Computed values

clean Si(100)-p(2×2) surface with asymmetric dimers, Nb atom (in Cl2Nb; bonded to 2 Cl, and to 3 Si of the surface) of reacted NbCl5 (split into Cl2Nb (on Si) and 3 × Cl (on Si)), coverage 0.85 × 10¹⁴ cm⁻² by r2SCAN ΔSCF on r2SCAN+rVV10 geometries (remark: its lab check passed, but had no case like this; its calibration, in a metal, may not carry over; other products may be lower; less sure, as electrons probably drifted into a level that the hole pulls down; less sure for a transition metal in a compound) -> E<sub>B</sub>(Nb 3d5/2) (adsorbate-free surface E<sub>vac</sub> = 0, calibrated to one experimental line) 209.62 eV
amorphous indium gallium zinc oxide with an atomic ratio of In:Ga:Zn = 2:2:1, O atom (bonded to 1 In, 1 Ga and 2 Zn; 3.01 Å from the defect) at interstitial H (charge -1; as H on metal; nearest metals Zn at 1.6 Å, In at 2.3 Å, In at 2.6 Å, Ga at 3.4 Å and In at 3.6 Å) by HSE06 on r2SCAN geometries (remark: such values missed their lab check; a learned potential made the glass; usually not the lowest form at this charge) -> ¹⁷O quadrupolar coupling constant C_Q 2.36 MHz
reaction Ir(EtCp)(cod)* → Ir(cyclo[C(CHCH3)CHCHCHCH])(cod)* + H* on Ir(211), cod: 1,5-cyclooctadiene by r2SCAN+rVV10//rev-vdW-DF2 (remark: this method puts whole depositions too far uphill) -> reaction energy E<sub>rxn</sub>, non-interacting separate adsorbates -1.01 eV
Si(CH3)2 adsorbed on Mo(110) by rev-vdW-DF2 -> Bader charge on the adsorbate (net) -0.28 e, work function change upon adsorption at one adsorbate per 1.12 nm² -0.46 eV, largest harmonic frequency of the adsorbed species 3039 cm^-1
the reaction AlHBr* → AlBr* + H* on Al/Sc-terminated Al3Sc(111) by rev-vdW-DF2 (remark: this method puts whole depositions too far uphill) -> reaction energy E<sub>rxn</sub>, non-interacting separate adsorbates -0.13 eV
single Co atom on freestanding 1H-WS<sub>2</sub> monolayer with two adjacent S vacancies in the top S layer by HSE06+rVV10 on r2SCAN+rVV10 geometries (remark: the same calculation in r2SCAN+rVV10 missed its lab check) -> E<sub>b</sub> at the lowest-energy site, relative to the free atom (positive = bound) 3.14 eV, saddle-point energy for permeation relative to the free atom 0.58 eV, energy of the lowest-energy site referenced to the adatom on the pristine sheet -2.00 eV, E<sub>TS</sub> for penetration vs. adatom on the pristine sheet 1.71 eV
monoclinic HfO<sub>2</sub> (P2<sub>1</sub>/c), B interstitial defect, spin-polarized, total moment 0 μB at charge state +3 and 1 μB at charge state +2, not the lowest-energy structure but a metastable one at charge state +2 by HISS (remark: one charge is never the lowest (negative U)) -> mass-weighted displacement ΔQ between charge states +3 and +2 3.04 amu^½ Å, max. atomic displacement, +3/+2 0.15 Å
ZnInGaO<sub>4</sub> (zinc indium gallium oxide) (R3m), substitutional Zr on the Zn site by r²SCAN -> distance between Zr and its nearest neighbor O in the +2 charge state 1.99 Å, Zr off-site displacement, q = +2 0.04 Å
gaseous AlH(PH3), name: hydrido(phosphine)aluminium by CCSD(T)//ωB97X-D3(BJ) (remark: not checked against measurements) -> vertical IE 7.43 eV, adiabatic ionisation energy 6.98 eV, VEA 0.19 eV, adiabatic electron affinity 0.29 eV, VDE of the anion 0.42 eV
intermetallic Ni<sub>2</sub>Al<sub>3</sub> (P-3m1), Ni on the Al site, mult. 2, site sym. 3m. by PBEsol + dilute-defect thermodynamics (remark: not checked against measurements) -> E<sub>f</sub>^eff (300 °C, stoichiometric) 2.50 eV, apparent defect formation energy at 300 °C, 0.2 at.% excess Al 3.03 eV, apparent defect formation energy at 300 °C, 0.2 at.% excess Ni 1.63 eV
RhH(PF<sub>3</sub>)* decomposition to RhH* + PF<sub>3</sub>* on an Si-terminated MnP-type RhSi(011) slab with axes labelled so that b < a < c by RPBE//rev-vdW-DF2 (remark: this method puts whole depositions too far uphill) -> reaction energy E<sub>rxn</sub>, non-interacting separate adsorbates 0.82 eV
Si site occupied by Al in a stack of amorphous SiO<sub>2</sub> between two Mo(110) contacts with an extra 1.8 O per nm², interface #1, 6.6 Å from the electrode's outermost atomic layer, in amorphous SiO<sub>2</sub>, CN = 4 (O), 8.9×10¹³/cm² by LAK (remark: one site in one model) -> stable charge state for E<sub>F</sub> at the electrode Fermi level -1 e, electron transfer to the electrode from the defect (QTAIM/Bader), number of electrons -0.40, Q<sub>Bader</sub>(Al) 2.61 e